DFT results

| crystal | system | theory | remark | result |
|---|---|---|---|---|
| a free-standing (-111) film of 2 cation layers cut from monoclinic (P21/c) HfO2 | in-plane lattice relaxed, with areas as cut, bare | r²SCAN+rVV10 | not checked against measurements | avg. bond length (cation layer no. 1 from the surface, top/bottom avg.) 2.093 Å |
| a free-standing (-101) film of 8 cation layers cut from monoclinic (P21/c) ZrO2 | 2×1 cell, bare | r²SCAN+rVV10 | not checked against measurements | avg. bond length (cation layer no. 1 from the surface, top/bottom avg.) 2.044 Å; avg. bond length (cation layer no. 2 from the surface, top/bottom avg.) 2.140 Å; avg. bond length (cation layer no. 3 from the surface, top/bottom avg.) 2.162 Å; avg. bond length (cation layer no. 4 from the surface, top/bottom avg.) 2.141 Å |